Calculations on a Ga atom (neighbours O at 1.83, 1.88 and 1.96 Å; H at 1.52 Å; nearest metal In at 3.08 Å; 1.52 Å from the defect) at an O vacancy holding two H (charge 0; as two H on metals; the missing O was bonded to 2 In and 1 Ga; nearest metals Ga at 1.8 Å, In at 2.3 Å, Zn at 2.8 Å, In at 2.9 Å and Zn at 3.5 Å) in amorphous InGaZnO₄ quenched at 270 K/ps with r²SCAN ΔSCF (remark: not checked against measurements; a learned potential made the glass; includes a lasting rearrangement of the glass) yield a core-level Ga 2p binding-energy shift (relative to its element's mean in the defect-free film) of -0.10 eV.
Calculations on a Ga atom (with a share of the trapped electrons; neighbours O at 1.85, 2.01 and 2.08 Å; nearest metal Zn at 2.57 Å; 1.59 Å from the defect) at an O vacancy holding one H (charge -1; as H on metal; the missing O was bonded to 1 In, 1 Ga and 1 Zn; nearest metals Zn at 1.5 Å, Ga at 1.6 Å, In at 2.4 Å, Ga at 3.1 Å and Zn at 3.3 Å) in amorphous In-Ga-Zn-O (In:Ga:Zn = 1:3:2) with LAK ΔSCF on r²SCAN geometries (remark: not checked against measurements; a learned potential made the glass; the structure isn't a minimum in HSE06; metals trap two of the electrons, and in HSE06 such forms are almost never as stable as charge +1; without the cell's charged background, about 0.2 eV higher per unit of positive charge) yield a core-level Ga 2p binding-energy shift (relative to its element's mean in the defect-free film) of -0.49 eV.
With r²SCAN ΔSCF, we obtain for As on N's site next to As on N's site in wurtzite GaN (P63mc) (charge 0, atom: Ga with 2 N at 1.91 Å and 2 As at 2.25 to 2.26 Å, 2.3 Å from the defect) (remark: such values missed their lab check, which had only other elements) a core-level Ga 2p binding-energy shift (relative to the perfect crystal) of -0.32 eV, an initial-state part of the Ga 2p shift (relative to the perfect crystal) of 0.17 eV and a final-state (screening) part of the Ga 2p shift (relative to the perfect crystal) of -0.49 eV.
With HSE06 ΔSCF on r²SCAN geometries, we obtain for a Ga atom (neighbours O at 1.78, 1.84 and 1.85 Å; H at 1.61 Å; nearest metal Ga at 2.80 Å; 1.61 Å from the defect) at an O vacancy holding two H (charge 0; as two H on metals; the missing O was bonded to 3 Ga; nearest metals Ga at 1.6 Å, Ga at 2.0 Å, Ga at 2.1 Å, Ga at 3.5 Å and Ga at 3.5 Å) in amorphous Ga-Zn oxide (Ga:Zn = 5:1) (remark: not checked against measurements; a learned potential made the glass) a core-level Ga 2p binding-energy shift (relative to its element's mean in the defect-free film) of 0.15 eV.
Calculations on a pair made of a H interstitial defect and a native O interstitial (Hᵢ–Oᵢ) in beta-gallia (No. 12) (charge -1, atom: Ga with 5 O at 1.88 to 1.94 Å, 1.9 Å from the defect) with HSE06 ΔSCF on r²SCAN geometries (remark: such values missed their lab check, which had only other elements) yield a core-level Ga 2p binding-energy shift (relative to the same site in the perfect crystal) of -0.83 eV and a core-level Ga 2p binding-energy shift (relative to the mean over Ga's sites in the perfect crystal) of -0.79 eV.
Calculations on a Ga atom (with a share of the trapped electrons; neighbours O at 1.89, 1.94 and 1.95 Å; nearest metal In at 2.81 Å; 1.81 Å from the defect) at an O vacancy holding one H (charge -1; as H on metal; the missing O was bonded to 1 In, 2 Ga and 1 Zn; nearest metals Ga at 1.8 Å, In at 2.0 Å, In at 2.2 Å, Zn at 2.5 Å and In at 3.2 Å) in amorphous In-Ga-Zn-O (In:Ga:Zn = 1:2:1) with LAK ΔSCF on r²SCAN geometries (remark: not checked against measurements; a learned potential made the glass; the structure isn't a minimum in HSE06; metals trap two of the electrons, and in HSE06 such forms are almost never as stable as charge +1; without the cell's charged background, about 0.2 eV higher per unit of positive charge) yield a core-level Ga 2p binding-energy shift (relative to its element's mean in the defect-free film) of -0.83 eV.
Calculations on a Ga atom (neighbours O at 1.83, 1.83, 1.84 and 1.88 Å; nearest metal Zn at 3.06 Å; 2.4 Å from the defect) at interstitial H (charge +1; as a hydroxyl; nearest metals Ga at 2.4 Å, Zn at 2.5 Å, Zn at 2.5 Å, Zn at 2.6 Å and Zn at 2.8 Å) in amorphous Ga-Zn oxide (Ga:Zn = 1:2) with LAK ΔSCF on r²SCAN geometries (remark: not checked against measurements; a learned potential made the glass; includes a lasting rearrangement of the glass; without the cell's charged background, about 0.2 eV higher per unit of positive charge) yield a core-level Ga 2p binding-energy shift (relative to its element's mean in the defect-free film) of 0.44 eV.
Calculations on a Ga atom (with a share of the trapped electrons; neighbours O at 1.84, 1.86 and 1.89 Å; nearest metal Ga at 2.74 Å; 1.43 Å from the defect) at an O vacancy (charge 0; the missing O was bonded to 2 Ga and 2 Zn; nearest metals Ga at 1.4 Å, Ga at 1.6 Å, Zn at 2.1 Å, Zn at 2.5 Å and Zn at 3.3 Å) in amorphous In-Ga-Zn-O (In:Ga:Zn = 1:3:6) with LAK ΔSCF on r²SCAN geometries (remark: not checked against measurements; a learned potential made the glass) yield a core-level Ga 2p binding-energy shift (relative to its element's mean in the defect-free film) of -0.64 eV.
Calculations on a Ga atom (bonded to 4 N at 1.94 to 1.97 Å; 3.0 Å from the defect's centre; 5.9 Å into the GaN from the interface at the Ga face (0001) of GaN) at interstitial H (charge +1; 4.7 Å into the GaN from the interface at the Ga face (0001) of GaN) in a stack of SiO₂/GaN system (polar GaN orientations) with HSE06 ΔSCF (remark: atoms' shifts narrowly missed their lab check; one small model of the interface) yield a core-level Ga 2p binding-energy shift (relative to the mean line inside the GaN without the defect) of 0.40 eV.
With HSE06 ΔSCF on r²SCAN geometries, we obtain for a Ru interstitial defect (Ruᵢ) in gallium(III) arsenide (charge +2, atom: Ga with 4 As at 2.40 to 2.50 Å and 1 Ru at 2.61 Å, 2.6 Å from the defect) (remark: such values missed their lab check, which had only other elements; one k-point can split like atoms by about 0.3 eV) a core-level Ga 2p binding-energy shift (relative to the perfect crystal) of 0.69 eV.
With LAK ΔSCF on r²SCAN geometries, we obtain for the nearest metal to an H on metal at an O vacancy holding one H (charge +1) in amorphous In-Ga-Zn-O (In:Ga:Zn = 2:3:1) (remark: not checked against measurements; a learned potential made the glass; without the cell's charged background, about 0.2 eV higher per unit of positive charge; some sites include a lasting rearrangement of the glass) a core-level Ga 2p binding-energy shift (relative to its element's mean in the defect-free film, mean over 6 sites where that is Ga) of 0.10 eV, a core-level Ga 2p binding-energy shift (relative to its element's mean in the defect-free film, lowest of 6 sites where that is Ga) of -0.23 eV and a core-level Ga 2p binding-energy shift (relative to its element's mean in the defect-free film, highest of 6 sites where that is Ga) of 0.27 eV.
Calculations on a Ga atom (with a share of the trapped electrons; neighbours O at 1.84, 1.98 and 2.01 Å; nearest metal Zn at 2.45 Å; 1.68 Å from the defect) at an O vacancy (charge 0; the missing O was bonded to 1 In, 1 Ga and 1 Zn; nearest metals Zn at 1.5 Å, Ga at 1.7 Å, In at 2.1 Å, Ga at 2.9 Å and Zn at 3.5 Å) in amorphous In-Ga-Zn-O (In:Ga:Zn = 2:1:1) with LAK ΔSCF on r²SCAN geometries (remark: not checked against measurements; a learned potential made the glass) yield a core-level Ga 2p binding-energy shift (relative to its element's mean in the defect-free film) of -0.19 eV.
Calculations on a Ga atom (neighbours O at 1.82, 1.85 and 1.89 Å; H at 1.56 Å; nearest metal Ga at 2.97 Å; 1.56 Å from the defect) at interstitial H (charge -1; as H on metal; nearest metals Ga at 1.6 Å, Zn at 2.1 Å, Ga at 2.6 Å, Zn at 2.7 Å and Ga at 3.1 Å) in amorphous In-Ga-Zn-O (In:Ga:Zn = 1:1:2) with HSE06 ΔSCF on r²SCAN geometries (remark: not checked against measurements; a learned potential made the glass; usually not the lowest form at this charge; without the cell's charged background, about 0.2 eV higher per unit of positive charge) yield a core-level Ga 2p binding-energy shift (relative to its element's mean in the defect-free film) of -0.24 eV.